DFT results

We ran r²SCAN on a (110)-oriented zinc-blende beryllium selenide surface (F-43m, cubic) and found that its surface energy is 0.57 J/m2.
We ran r²SCAN on the (010) surface plane of ScGe2 (scandium digermanide) (Cmmm, orthorhombic) (remark: perhaps lowered by a distortion) and found that its surface energy is 0.46 J/m2.
When ilmenite-type MgSnO3 (R-3) is calculated with PBE0, the volume is 11.2 Å³/atom.
When CaPaF6 (Fm-3m, cubic) is calculated with r²SCAN, the density is 3.62 g/cm³, the energy above competing phases is 46 meV/atom and the cohesive energy is 5.85 eV/atom.